Computed values

bare Rh(111), band of the O-H stretch of OH bonded to three Rh (one mode per cell) at the reacting site after the step H2O → OH* + H* (H2O dissociates at a bond to H), 1.0 nm² cell
functional: rev-vdW-DF2
remark: such values missed their lab check in r2SCAN+rVV10; the product may have lower forms
harmonic wavenumber: 3602 cm-1

bare m-ZrO2(-111), band of the symmetric C-H stretch of CH3 bonded to N (one mode per cell) at the reacting site after the step SiMe3(NMe2) → SiMe3* + NMe2*, cell area 1.3 nm²
functional: PBEsol
remark: such values missed their lab check in r2SCAN+rVV10; the product may have lower forms
harmonic wavenumber: 2885 cm-1

low-cristobalite SiO2(101) (single-silanol coverage: 4.9 nm⁻²), band of the rock of CH3 bonded to C (mixed with the Hf-O stretch of O bonded to C and Hf; the 3rd highest in wavenumber of 3 such; one mode per cell) at the reacting site after the step O-HfCl3* + iPrOH → O-HfCl2(OiPr)* + HCl (earlier: HfCl4 binds at O-H and loses Cl as HCl), cell area 1.6 nm²
functional: PBEsol
remark: such values missed their lab check in r2SCAN+rVV10; another conformer than in r2SCAN+rVV10; the product may have lower forms
harmonic wavenumber: 550 cm-1

monoclinic indium gallium zinc oxide (space group P2/m), defect pair of substitutional Al on the Ga site and a native O interstitial (Al_Ga–O_i), Ga and Zn ordered in rows, charge -2, C1 symmetry, local vibrational mode: the 2nd highest of 3 found about its light atoms
functional: HSE06 at r2SCAN's lattice
remark: its lab check passed, but had no case like this; the structure may be metastable in r2SCAN; may lie within the host's longitudinal optical band
harmonic wavenumber: 716 cm-1

wurtzite zinc monoxide, defect pair of substitutional N on the O site and substitutional S on the O site (N_O–S_O), charge +2, C1 symmetry, local vibrational mode: the 3rd highest of 4, mainly a stretch of Zn-S, in a phonon gap
functional: PBEsol at r2SCAN's lattice
remark: its lab check passed, but had no case like this
harmonic wavenumber: 318 cm-1

zinc-blende gallium monophosphide, defect pair of substitutional N on the P site and a H interstitial defect (N_P–H_i), charge 0, C3v symmetry, local vibrational mode: the 2nd highest of 4, a bend or wag of H across its bond to N, 2-fold degenerate
functional: r²SCAN
harmonic wavenumber: 962 cm-1
harmonic wavenumber (64-site cell, one k-point): 957 cm-1
harmonic wavenumber (D in place of the defect's H): 703 cm-1
harmonic wavenumber (¹⁵N in place of ¹⁴N at the defect's N): 960 cm-1

clean Si(001)-2×1, band of the scissor of GeH2 bonded to two Ge (mixed with the scissor of GeH2 bonded to Ge; one mode per cell) at the reacting site after the step Ge2H6(g) → Ge2H5* + H* (at the two atoms of one dimer (bare Ge and bare Ge)), 2.4 nm² cell
functional: rev-vdW-DF2
remark: the product may have lower forms
harmonic wavenumber: 816 cm-1

bare Ru(0001), band of the bend of CH bonded to two C and Ru (the 5th highest in wavenumber of 6 such; 7 modes per cell) at the reacting site after the step RuCp2 → C10H9Ru* + H* (RuCp2 dissociates at a C-H bond of a ring), 1.0 nm² cell
functional: r2SCAN+rVV10
remark: such values missed their lab check in r2SCAN+rVV10; the product may have lower forms
harmonic wavenumber (intensity-weighted mean): 825 cm-1
harmonic wavenumber with D in place of H: 632 cm-1